Simulation summary

1. rhombohedral La6IrO12 (No. 148), neutral O-site vacancy: r²SCAN net moment change per monovacancy (ΔM_vac) 0.06 μ_B
2. monoclinic GeMoO4(011) slab (No. 14): r2SCAN+U surface formation energy 1.0 J/m2
3. hexagonal W2RuN (No. 194): r²SCAN magnetic moment 0.0 μ_B/atom
4. CsCl-type MgRh(110) slab: r2SCAN+rVV10 surface formation energy 1.9 J/m2
5. Mg2Ti3Ta4N9 (R-3m), (0001) surface: r²SCAN surface formation energy 2.0 J/m2
6. triclinic Cu12Hg5BeSn6Se18S6 (No. 1): HSEsol theoretical energy band gap 0.6 eV
7. monoclinic Ti3Ta3C5 (No. 8): r²SCAN average volume per atom 12 A^3/atom
8. monoclinic PaOI3(20-3) slab (No. 12): r2SCAN+rVV10 surface formation energy 0.1 J/m2
9. Nd3Pt2 (R-3): r²SCAN (remark: 4f moments left out) magnetic moment 0.0 μ_B/atom
10. tetragonal CsIr4Ge3 (No. 123): r2SCAN+rVV10 enthalpy of formation -0.2 eV atom⁻¹
11. monoclinic LiCd3InS5 (No. 6): r2SCAN+rVV10 K0 40 GPa
12. tetragonal HgBeSiO4(100) slab (No. 82): r²SCAN surface formation energy 0.9 J/m2
13. Ba4Sn2RuO10 (I4/mmm), (001) surface: r²SCAN surface formation energy 0.5 J/m2
14. tetragonal aluminum antimonate (AlSbO4) (No. 109), (100) face: r2SCAN+rVV10 surface formation energy 1.6 J/m2
15. hexagonal Be3TaN3(10-10) slab (No. 187): r²SCAN (remark: may be polar) surface formation energy 2.1 J/m2
16. orthorhombic samarium oxycarbonate (Sm2O2(CO3)) (No. 63), (010) face: r²SCAN surface formation energy 0.9 J/m2
17. trigonal Ni2Ga2Ge(0001) slab (No. 164), spin-restricted: r²SCAN surface formation energy 1.0 J/m2
18. orthorhombic FeGaCrO4 (No. 74): r2SCAN+U K0 192 GPa
19. rhombohedral Zn9Ge8Ta2O30 (No. 148): r²SCAN average volume per atom 10 A^3/atom
20. tetragonal BaB3P5 (No. 113): GGA-PBEsol ρ_calc 3.70 g/cm^3, E_compound − E_competing phases 156 meV atom⁻¹, DOS at EF 0.10 per eV per atom
21. orthorhombic Li2ZnSe2 (No. 25): r2SCAN+rVV10 enthalpy of formation -1.2 eV atom⁻¹
22. Nd5B4C4Se2S3 (Cmce), (100) surface: r2SCAN+rVV10 work function φ 5.3 eV
23. cubic MgSc6C2O6 (No. 225): r2SCANh magnetic moment 0.0 μ_B/atom
24. Rh6InAl4Sn (Amm2): r²SCAN enthalpy of formation -0.9 eV atom⁻¹